Computed values

| Formula | Space group | Method | Frequency of the strongest IR mode [cm-1] | Integrated IR intensity (strongest peak) [km/mol] | Summed IR intensity ΣI_IR [km/mol] | Maximum polar-mode LO frequency ωLO [cm-1] |
|---|---|---|---|---|---|---|
| Ca3(SeO4)(TeO3)2 | P2_1, no. 4 | DFT (r2SCAN) | 713 | 1238 | 8801 | 903 |